Formula; Space group; System; Theory; Remark; Energy per atom referenced to the R3m-ordered phase with 29% unlike pairs [meV atom⁻¹]
Sn3Si4Ge7; R3m; R3m order with 14% unlike pairs; BLYP; doubtful: it includes the strain energy of another functional's geometry; -0.888